Simulation summary

With DFT-PBE, we obtain for the (11-20) face of Zn2SeTe (R3m) (thickness t = 8.4 Å) an ionization potential of 5.4 eV. With PBEsol+D3(BJ), we obtain for the (11-20) surface of alpha-NaAlO2 (R-3m) (8.6 Å film) an ionization potential of 4.9 eV. Calculations on the (0001) face of α-gallium(III) oxide (R-3c) (thickness t = 4.5 Å) with HSE06@PBE yield an ionization potential of 7.5 eV. Calculations on the (11-20) face of Al2AsSb (P3m1) (thickness t = 8.4 Å) with HSE06@PBE yield an ionization potential of 5.4 eV. Calculations on the (111) surface of diamond-cubic Ge (Fd-3m) (9.8 Å film, hydrogen-capped) with DFT (LDA) yield an ionization potential of 4.6 eV. Calculations on a Ge substitutional on In in a sheet of indium monosulfide (InS) (5.56% Ge substitution) with DFT-HSE06 (remark: doubtful: the step to a band edge, which was taken from another method's bands, may not hold here) yield an ionization potential of 4.6 eV. Calculations on the (100) face of orthorhombic magnesium germanium nitride (thickness t = 13.7 Å) with HSE06@PBE yield an ionization potential of 5.8 eV. Calculations on a (100) slab of InGaAs2 (film thickness ca. 12 Å, Miller–Bravais indices {11-20} in the hexagonal parent, Sb substitution at the outermost As positions) with DFT-PBEsol yield an ionization potential of 4.9 eV. With DFT-PBE, we obtain for the (001) face of α-cristobalite germania (P41212) (thickness t = 5.5 Å) an ionization potential of 8.1 eV. Calculations on a 2D sheet of ZrTiHf4S12 with DFT-PBEsol yield an ionization potential of 6.2 eV. Calculations on the (11-20) face of Sc2CSe (R-3m) (thickness t = 7.0 Å) with DFT-PBEsol yield an ionization potential of 4.0 eV. With HSE06@PBE, we obtain for the (11-20) face of Zn2SSe (P3m1) (thickness t = 5.9 Å) an ionization potential of 6.8 eV. Calculations on a sheet of InGaSe2 (R3m) (3 layers) with DFT (LDA) (remark: doubtful) yield an ionization potential of 5.8 eV. Calculations on a sheet of Ga6TeSe2S3 with DFT-r2SCAN (remark: doubtful) yield an ionization potential of 6.3 eV. Calculations on the (010) surface of TaNbAsP (Pc) (9.6 Å film) with DFT-r2SCAN yield an ionization potential of 4.2 eV. Calculations on the (110) face of rutile hafnia (thickness t = 6.9 Å) with revPBE yield an ionization potential of 7.3 eV. Calculations on the (11-20) surface of MgZn3O4 (P3m1) (6.5 Å film) with DFT-r2SCAN yield an ionization potential of 6.1 eV. Calculations on a 2D sheet of WSSe with HSEsol (remark: doubtful) yield an ionization potential of 6.2 eV. Calculations on the (11-20) surface of CdZnS2 (R3m) (11.8 Å film) with DFT-r2SCAN yield an ionization potential of 6.2 eV. With DFT-HSE06, we obtain for the (11-20) face of Al2PSb (R3m) (thickness t = 6.2 Å) an ionization potential of 5.5 eV. With DFT-PBEsol, we obtain for the (100) face of Pb2SSe (P4/nmm) (thickness t = 4.2 Å) an ionization potential of 4.8 eV. With PBE+D3(BJ), we obtain for the (0001) face of corundum-type indium(III) oxide (R-3c) (thickness t = 7.4 Å) an ionization potential of 6.7 eV. In the lab, In2O3 (Ia-3) shows an ionisation energy of 8.15 eV. With DFT-PBEsol, we obtain for a (110) film of InP (about 10 Å thick) an ionization potential of 5.2 eV. With DFT-PBE, we obtain for the (100) face of BiCuSeO (P4/nmm) (thickness t = 7.9 Å) an ionization potential of 4.3 eV.